Computed values

With MACE-MPA-0 (machine-learned potential), we obtain for a neutral missing oxygen atom in CuSr2O2ClI (space group I4mm) (35-atom cell, from the pure elements) a defect formation enthalpy ΔH_f of 2.78 eV.

Calculations on a neutral missing carbon atom in MgTi3C (magnesium titanium carbide) (space group Pm-3m) (40-atom cell, from the pure elements) with PET-OMat-S (machine-learned potential) yield a defect formation enthalpy ΔH_f of 2.59 eV.

Calculations on a neutral silver-on-indium antisite (next to 9 Ag and 3 In) in Ag5In4 intermetallic (space group P-1) (36-atom cell, In-rich) with DFT (LDA) (remark: doubtful: it includes the strain energy of another functional's geometry) yield a defect formation enthalpy ΔH_f of 0.13 eV.

Calculations on a neutral Co-on-Ni antisite (next to 4 Co and 8 Fe) in Fe6Co3PtNi2 (space group Imm2) (36-atom cell, from the pure elements) with DFT-r2SCAN (remark: doubtful: it includes the strain energy of another functional's geometry) yield a defect formation enthalpy ΔH_f of 0.22 eV.

Calculations on a neutral missing calcium atom in CaPt3B (calcium platinum boride) (space group Pm) (30-atom cell, from the pure elements) with PET-MAD-S 1.6 (machine-learned potential) yield a defect formation enthalpy ΔH_f of 3.04 eV.

Calculations on a neutral In-on-Ba antisite in Ba2Ag4InSn3 (space group P-4m2) (30-atom cell, from the pure elements) with SevenNet-0 (machine-learned potential) yield a defect formation enthalpy ΔH_f of 2.29 eV.

With DFT-r2SCAN, we obtain for a neutral tantalum-on-ruthenium antisite (8-fold site) in Ti3TaRu4 intermetallic (space group P4/mmm) (32-atom cell, from the pure elements) a defect formation enthalpy ΔH_f of 1.74 eV.

Calculations on a neutral missing oxygen atom (next to 1 Cd, 2 Sn and 1 Zn) in Cd2Sn3ZnO6 (cadmium tin zinc oxide) (space group Cm) (24-atom cell, from the pure elements) with DFT (LDA) (remark: doubtful: it includes the strain energy of another functional's geometry) yield a defect formation enthalpy ΔH_f of 3.49 eV.

With r²SCAN+D3(BJ)+SOC, we obtain for a neutral missing gold atom in Pd5AuIn4 intermetallic (space group P4/mmm) (40-atom cell, from the pure elements) (remark: doubtful: it includes the strain energy of another functional's geometry) a defect formation enthalpy ΔH_f of 1.24 eV.

Calculations on a neutral N vacancy (site 2 of 2) in Zr8In2C3N3 (space group P-3m1) (48-atom cell, from the pure elements) with SevenNet-l3i5 (machine-learned potential) yield a defect formation enthalpy ΔH_f of 3.23 eV.

With SevenNet-l3i5 (machine-learned potential), we obtain for a neutral missing germanium atom (9-fold site) in Sc5Ge3 (scandium germanide) (space group Fmmm) (32-atom cell, Ge-rich) a defect formation enthalpy ΔH_f of 2.43 eV.

Calculations on a neutral missing titanium atom (site 2 of 2) in Ti2AlN (titanium aluminum nitride) (space group R3m) (28-atom cell, from the pure elements) with DFT-HSE06 (remark: doubtful: it includes the strain energy of another functional's geometry) yield a defect formation enthalpy ΔH_f of 3.48 eV.

Calculations on the neutral scandium self-interstitial in ScGaO3 (scandium gallium oxide) (space group R3) (40-atom cell, from the pure elements) with DFT-PBEsol yield a defect formation enthalpy ΔH_f of 0.73 eV.

With DFT-r2SCAN, we obtain for a neutral missing cobalt atom in Heusler GaMnCo2 (32-atom cell, from the pure elements) (remark: doubtful: it includes the strain energy of another functional's geometry) a defect formation enthalpy ΔH_f of 1.16 eV.

Calculations on a neutral missing tellurium atom (site 2 of 3) in ordered ZnS0.25Te0.75 (space group P1) (32-atom cell, from the pure elements) with DFT-r2SCAN yield a defect formation enthalpy ΔH_f of 3.43 eV.

Calculations on a neutral missing nickel atom in NiCuAl3 intermetallic (space group P3m1) (30-atom cell, from the pure elements) with SCAN+rVV10 (remark: doubtful: it includes the strain energy of another functional's geometry) yield a defect formation enthalpy ΔH_f of 2.44 eV.